Formula	Case	Method	Remark	Transition level above valence band of amorphous Al2O3 (+1/0) [eV]	Transition level above valence band of amorphous Al2O3 (0/-1) [eV]
V_O with added Cl near the a-Al2O3/a-SiO2 interface	1.2 Å into the amorphous Al2O3 from interface 1	r2SCAN	one site in one model; a metastable level in HSE06; the glass itself may hold the carrier; includes a wider rearrangement of the stack; the same calculation in HSE06 missed its lab check	3.69	3.61